DFT results

Th2AsPTe2 (P-4m2, No. 115) by PBEsol → bulk modulus 86 GPa
Fe8PbSbAs2 (I4mm) by MACE-MPA-0 (machine-learned potential) → bulk modulus 73 GPa
MgInAlO4 (R3m) by MACE-MPA-0 (machine-learned potential) → bulk modulus 154 GPa
BiScSb2Se2Te4 (Pm) by SevenNet-0 (machine-learned potential) → bulk modulus 12 GPa
Bi3Te2Se (P3m1, No. 156) by PBE+D3 → bulk modulus 35 GPa
K3NaAg8S6 (Cm, No. 8) by PET-OMAD-S (machine-learned potential) → bulk modulus 35 GPa
TaVNb4N6 (P-62m, No. 189) by PET-MAD-S 1.6 (machine-learned potential) → bulk modulus 269 GPa
indium phosphide by r²SCAN → bulk modulus 68 GPa [expt.: bulk modulus 73 GPa]
Cd3Hg2SeTe4 (I-4m2) by Stillinger-Weber (force field) → bulk modulus 44 GPa
Y2Al3SnSi (Cm, No. 8) by PET-OMAD-S (machine-learned potential) → bulk modulus 76 GPa
Cr4FeCoB4 (P4/m, No. 83) by SevenNet-l3i5 (machine-learned potential) → bulk modulus 306 GPa
Ga4SeS3 (Cm, No. 8) by SevenNet-0+D3(BJ) (machine-learned potential) → bulk modulus 29 GPa
HfTaZr2Ti4Si8 (Cm, No. 8) by PET-OMat-S (machine-learned potential) → bulk modulus 148 GPa
SnPbSi3Ge5 (Cm) by PET-OMat-S (machine-learned potential) → bulk modulus 55 GPa
SrPbNiWO6 (F-43m, No. 216) by PET-OMat-S (machine-learned potential) → bulk modulus 138 GPa
Nb3W3C5 (Cm, No. 8) by PET-MAD-S 1.6 (machine-learned potential) → bulk modulus 101 GPa